Calculated properties

rigid-ion Morse (force field) predicts that MgSn2O5 (Cmcm) (-1% uniaxial strain along [010]) has an energy difference ΔE with respect to the unstrained lattice of 0.814 meV atom⁻¹ and a σ (uniaxial, tension positive) of -2.006 GPa.

PET-MAD-S 1.6 (machine-learned potential) predicts that BiAlO3 (R3m) (-1% biaxial strain in the (0001) plane) has an energy difference ΔE with respect to the unstrained lattice of 2.708 meV atom⁻¹ and a ⟨σ∥⟩ (tension positive) of -3.990 GPa.

PET-OMat-S (machine-learned potential) gives AsTe (Fm-3m) (-0.5% biaxial strain in the (111) plane) an energy difference ΔE with respect to the unstrained lattice of 0.244 meV atom⁻¹ and a ⟨σ∥⟩ (tension positive) of -0.266 GPa.

rigid-ion Morse (force field) predicts that tetragonal perovskite TiBaO3 (+2.4% biaxial strain in the (110) plane) (remark: doubtful) has an energy difference ΔE with respect to the unstrained lattice of 15.21 meV atom⁻¹ and a ⟨σ∥⟩ (tension positive) of 7.618 GPa.